DFT results

Compound & Symmetry & System & Theory & Remark & log10 permeability in atoms/(m·s) at 100 °C & log10 permeability in atoms/(m·s) at 400 °C & log10 permeability in atoms/(m·s) at 800 °C \\
\hline
aluminium & Fm$\bar{3}$m & P diffusing interstitially, P_P2 = 1 bar, hypothetical dilute solution with compound formation suppressed & RPBE + harmonic transition-state theory on rescaled r2SCAN geometries and vibrations & not checked against measurements; the barrier differs much at the rougher settings that chose the path & -5.9 & 4.4 & 9.3 \\
Al3 Ni2 & P$\bar{3}$m1 & Cl diffusing interstitially, along the fastest axis, which lies in the (001) plane, Cl$_2$ pressure of 1 bar, dilute-solution approximation, ignoring compound phases & r2SCAN + harmonic transition-state theory & not checked against measurements; the lowest interstitial has a host atom off its site, which may take a high barrier to reach; in the undisturbed crystal it would dissolve less, bind to vacancies much more strongly and perhaps move faster; one hop wasn't confirmed by a DFT saddle, so a barrier may be higher; reaching this path from the most stable site may cost more & -24.6 & -5.6 & 3.2 \\
tantalum(III) nitride & P$\bar{6}$2m & S diffusing interstitially, kick-out configuration with S in place of N at the energy minimum, transport along the fastest axis [001], H$_2$S/H$_2$ atmosphere with 1 bar of each gas, hypothetical dilute solution with no compound forming & PBEsol + harmonic transition-state theory on rescaled r2SCAN geometries and vibrations & not checked against measurements; the small cell strains the interstitial, raising its energy; the small cell strains the saddle, raising its energy; one saddle of the network is mostly a move of host atoms, with an assumed prefactor; a lower path may have been missed & -99.7 & -46.8 & -22.2 \\
gold dialuminide & Fm$\bar{3}$m & He diffusing interstitially, He takes an Al lattice site and ejects that atom along the path, under 1 bar of He gas, ideal dilute solution with no compound formed & r2SCAN+rVV10 + harmonic transition-state theory on rescaled r2SCAN geometries and vibrations & not checked against measurements & -29.9 & -9.1 & 0.6 \\
zirconium(IV) carbide & Fm$\bar{3}$m & F diffusing interstitially, resting configuration: F substitutes for C and expels it, in 1 bar HF + 1 bar H$_2$, ideal dilute solution without compound formation & r2SCAN+rVV10 + harmonic transition-state theory on rescaled r2SCAN geometries and vibrations & not checked against measurements; reaching this path from the most stable site may cost more & -50.3 & -19.9 & -5.8 \\
CoSi & P213 & S migration by the interstitial mechanism, under 1 bar each of H2S and H2, as if the solution stayed dilute and no compound formed & r2SCAN+rVV10 + harmonic transition-state theory on rescaled r2SCAN geometries and vibrations & not checked against measurements; the small cell strains the interstitial, raising its energy; the small cell strains the saddle, raising its energy & -83.0 & -37.7 & -16.7 \\
WSi2 & I4/mmm & N migration by the interstitial mechanism, in the fastest direction, within the (001) plane, under 1 bar of N2, as if the solution stayed dilute and no compound formed & r2SCAN+rVV10 + harmonic transition-state theory on rescaled r2SCAN geometries and vibrations & not checked against measurements & -36.9 & -12.5 & -1.2 \\
nickel monosilicide & Pnma & I diffusing interstitially, kick-out configuration with I in place of Si at the energy minimum, transport along the fastest axis [010], HI/H$_2$ atmosphere with 1 bar of each gas, hypothetical dilute solution with no compound forming & r2SCAN+rVV10 + harmonic transition-state theory on rescaled r2SCAN geometries and vibrations & not checked against measurements; the lowest interstitial has a host atom off its site, which may take a high barrier to reach; the small cell strains the interstitial, raising its energy; the small cell strains the saddle, raising its energy; one saddle of the network is mostly a move of host atoms, with an assumed prefactor & -105.6 & -51.1 & -25.8 \\